Simulation summary

| Crystal | Symmetry | Method | Surface energy γ [J/m²] |
|---|---|---|---|
| (110)-oriented cubic Cu2 Li1 Si1 surface | Fm$\bar{3}$m | r2SCAN | 1.1 |